1. AlLaSi (P-6m2, no. 187): LDA formation energy -0.70 eV/atom